Crystal & Symmetry & Case & Functional & Result \\
\hline
orthorhombic GaAlS$_{3}$(010) slab & Pnma & 7.1 Å film & rev-vdW-DF2 & ionization energy 6.78 eV \\
In2GaP2As & Cm & Sb substituting for P (site 2 of 4), 1 in 12 & PET-MAD-S 1.6 (machine-learned potential) & substitution energy 0.79 eV \\